Computed values

crystal, system, method, remark, minimum bond distance r_min(Ti–N) [Å], max. Ti-N bond distance [Å], d(Ti–N_ads) [Å]
clean TiN(100) slab, "surface Ti atom (bonded to 5 N, and to N of the adsorbate; level with the adsorbate-free surface's top heavy atom; one of 4 alike) beside the adsorbed product of the step Sn(NMe2)4 → Sn(NMe2)3* + NMe2*, 0.86 nm⁻² coverage", r2SCAN+rVV10, the product may have lower forms, 2.09, 2.14, 2.27